Calculations on oxygen interstitial in the subsurface region of NiAl(100) (Al-terminated) (10.6 O/nm² adlayer (7 per cell), weakest-bound atom placed in its most stable position 2.15 to 4.3 Å beneath the surface, all others adsorbed) with rev-vdW-DF2 (remark: the layer reconstructs the surface, and other reconstructions may be lower; a whole plane shifted sideways, so it may depend on the slab's size; metastable, as a structure with another adatom moved lies lower) yield a vibrational frequency of O in the fixed host (lowest of three modes) of 253 cm⁻¹, a vibrational frequency of O in the fixed host (middle of three modes) of 319 cm⁻¹ and a vibrational frequency of O in the fixed host (highest of three modes) of 345 cm⁻¹.